Within vdW-DF-C09, Cr<sub>2</sub>MoN<sub>4</sub>Nb (space group P3m1, trigonal) is found to have an electronic density of states near the Fermi level (within about 0.2 eV) of 0.477 states/eV per atom. SSeZr (space group C2/m, monoclinic) (+0.75% uniaxial strain along [010]) was studied in GFN1-xTB (tight binding) (remark: doubtful: it relaxed to a cell whose proportions differ from the given one's by over 8%), where its lowest optical-branch frequency at the BZ center (negative for an imaginary mode) equals 52.15 cm⁻¹. hexagonal Gd2O3 (space group P-3m1) was studied in r²SCAN, where its computed band-gap energy equals 4.10 eV. Measurements on Gd2O3 (cubic, Ia-3) find a band gap of 5.4 eV. Within r²SCAN, Li<sub>2</sub>NbO<sub>6</sub>Ta (space group P4/m, tetragonal) is found to have a ΔE<sub>f</sub> of -2.76 eV atom⁻¹. Na<sub>2</sub>Te (sodium telluride) (space group Fm-3m, cubic) was studied in GGA-PBE (remark: without LO-TO splitting), where its highest phonon wavenumber at q = 0 (without LO–TO splitting) equals 157 cm⁻¹. Within GGA-PBEsol, BiNbO<sub>4</sub> (bismuth niobate) (space group Cmmm, orthorhombic) (at 8 GPa) is found to have a d<sub>max</sub> from O to its first coordination shell of 2.026 Å and a volume change of -4.411 %. Within SCAN, chalcopyrite magnesium silicon phosphide (space group I-42d, tetragonal) (+1.6% uniaxial strain along [001], other dimensions held) is found to have an electron effective mass of 0.35 m_0. Within r²SCAN, F<sub>6</sub>GeKNa (space group F-43m, cubic) (remark: doubtful) is found to have a hole conductivity effective mass (directional harmonic mean) of 4.591 m_0.